Simulation summary

At the r²SCAN+SOC level, a Cl-for-B substitution in AlB2-type scandium diboride (P6/mmm) (1 out of 16) shows a density of states within about 0.4 eV of the Fermi level of 0.237 states/eV per atom.
At the HSE12 level, a film with its surfaces parallel to the (010) planes of BaFeO5Sr2 (with a thickness of about 12 Å, orientation given in the ordered crystal's own axes) shows a magnetic moment of 0.4 μB per atom.
At the PBEsol+D3 level, a sheet of Ga2Te5 (Cmc21) (1 layer) shows an ionization energy of 4.8 eV.
According to HSE12, a (11-20)-oriented surface of ordered Mg0.5Zn0.5S (P3m1) (5.8 Å thick layer) has a computed band gap of 4.4 eV.